Calculated properties

## AlN (aluminum nitride), Zn_Al-Hᵢ, charge +1, spin 1/2, about Cs symmetry, nucleus: Al with 4 N at 1.88 to 1.90 Å, 4.94 Å from the atom with the most spin, mean of 2 alike
DD-PBE0 on HSE06 geometries results
remark: rough, as it's sensitive to the k-mesh; the isotropic part lacks core polarization
a_iso(²⁷Al): -6.09 MHz
axial part b of the aluminum-27 hyperfine interaction (A∥ = A_iso + 2b): 1.69 MHz

## the reaction CH3CH2I* → CH2CH2I* + H* on Mo(110) precovered with 1.7 C6H6 per nm², 1.75 nm² cell
harmonic transition-state theory on RPBE//rev-vdW-DF2 results
remark: any barrier to entering the layer is left out; the saddle is mainly another motion than the bond's breaking; may be too fast, as any rise to the separated fragments isn't counted; a reactant or product has no intact minimum; further bonds break past the saddle
log₁₀ of the reaction probability per gas-surface collision at 300 °C, without blocking by the layer: -2.5

## 3C-silicon carbide, Sc_Si center, in its lowest form at each charge
r²SCAN results
remark: not checked against measurements
(0/-) defect level above the top of the valence band: 0.29 eV
dε(0/-1)/dP, referenced to the VBM: 4 meV/GPa
linear pressure coefficient of E_CBM − ε(0/-1): -6 meV/GPa
lab value: SiC (phase not stated): defect level above the valence band 0.5 eV (for Sc, acceptor, thermal activation energy at low concentration)

## a-In₂O₃, reaction In-O + HCl → In-Cl + H-O of one molecule with one In-O bond, lowest found in a search over such bonds
rev-vdW-DF2 on r²SCAN+rVV10 geometries results
remark: the same calculation in r2SCAN+rVV10 missed its lab check on reaction energies; a learned potential made the glass; the search is unsure in glasses with a metal; the attacked bond doesn't fully break
product-state energy with the free molecule plus empty glass as the zero of energy (negative = more stable): -0.19 eV

## amorphous In-Ga-Zn oxide (In:Ga:Zn = 3:2:1), O atom (bonded to 2 In and 1 Zn at 1.97 to 2.11 Å), defect-free, quenched sample 4
HSE06 on r²SCAN geometries results
remark: such values missed their lab check; a learned potential made the glass
C_Q(¹⁷O): 4.77 MHz

## N₂O(ads) → NO(ads) + N(ads) on Rh(111) at a CH₂CHCH₂ precoverage of 3.0 nm⁻², 1.01 nm² cell
harmonic transition-state theory on RPBE//rev-vdW-DF2 results
log10(k_rev/s⁻¹) at 300 °C, per site at unit coverages: -3.8
log₁₀ of the reaction probability per gas-surface collision at 300 °C, without blocking by the layer: -10.7

## silicon-doped zinc blende Zn₀.₆₇Mg₀.₃₃O, 4.17% of cation sites, with vacancy compensation on 4.17% of cation sites, stress-free, one quasi-random Zn28Mg16Si2O48 cell
GGA-PBEsol results
remark: not checked against measurements
total energy relative to the wurtzite structure: 38.8 meV per formula unit

## MgO (magnesium oxide), B_Mg-Sc_Mg, charge +2, Cs symmetry, local vibrational mode: the 3rd highest of 4, mostly of atoms other than the defect's B
r²SCAN results
remark: its lab check passed, but had no case like this
harmonic vibrational wavenumber: 860 cm-1
ω_harm (defect B: ¹¹B → ¹⁰B): 862 cm-1

## bare C54-TiSi2(001), C atom (bonded to 3 H and C; one of 6 alike) of intact adsorbed SiH2(NHtBu)2, coverage 0.64 per nm²
r²SCAN on r²SCAN+rVV10 geometries results
remark: the thin slab distorts; the surface is metastable, as it has a lower form; at best metastable, as a reacted form is lower
ground-state q_Bader(C): 0.02 e
range (max − min) of C 1s shifts over like atoms in the initial-state approximation: 0.74 eV

## amorphous SiO2 with 2.1 OSiMe3 and 2.1 OH per nm², etch step (*O)3Si(OH) + HF(g) + NH3(g) → (*O)3SiF + H2O(g) + NH3(g) (HF replacing OH, with NH3 as the proton's relay), at the Si that starts bonded to O at 1.60, O at 1.61, O at 1.62 and O at 1.65 Å, whose 1.62 Å bond breaks, 1.45 nm² cell
HSE06-D3(BJ)//r²SCAN+rVV10 with a ωB97M-V cluster correction results
remark: not checked against measurements; one patch of a glass that a learned potential made; one site of one small amorphous model
energy of reaction for infinitely separated reactants and products: -0.09 eV
reaction energy before product desorption (relative to isolated reactants): -1.21 eV
product desorption energy (total for both gas molecules): 1.13 eV

## HfZrO4 (Pc), Sc on Hf's site next to Y on Zr's site, polar orthorhombic phase, Hf and Zr in alternate (001) planes, charge -1, spin 1/2, about C1 symmetry, nucleus: Y with 8 O at 2.15 to 3.07 Å, part of the defect, 2.37 Å from the atom with the most spin
PBEsol on HSE06 geometries results
remark: this charge is never the stable one; the isotropic part lacks core polarization
A_iso(⁸⁹Y): 1.24 MHz
anisotropic ⁸⁹Y hyperfine parameter b (A∥ = a + 2b): -0.57 MHz

## outward hopping of atomic O at the Pd(111) facet, 1.7 O atoms/nm², from its most stable site 2.15 to 4.3 Å deep to that up to 2.15 Å deep
rev-vdW-DF2 results
remark: not checked against measurements; not the effective barrier, as the route passes a lower minimum that would trap the atom
transition-state energy relative to the initial state, excluding zero-point energy: 1.02 eV